Simulation summary

W/W5Si3/W sandwich with bcc (110) leads and ~10 Å of melt-quenched W5Si3, the lowest in energy of 3 small samples, listed from the bottom up, close-packed rows parallel | PBEsol (remark: the same calculation in r2SCAN missed its lab check; a learned potential made the glass; the film has at least partly crystallized) | W_sep (rigid) at the weakest rigid cut 5.22 J/m² | W_sep (relaxed) at the weakest rigid cut 4.19 J/m² | rigid W_sep at the lower W/W5Si3 interface 6.48 J/m² | rigid W_sep between the W5Si3 and the upper W 5.96 J/m²
clean m-HfO2(-111), Cl atom (bonded to Hf of the surface) of the adsorbed product of the step HfCl4 → HfCl3* + Cl*, coverage 0.76 per nm² | HSE06 ΔSCF on r2SCAN+rVV10 geometries (remark: not checked against measurements; the product may have lower forms) | E_B(Cl 2p3/2) − E_B(Cl 2p3/2, Cl bonded to Hf in HfCl4 gas) -3.58 eV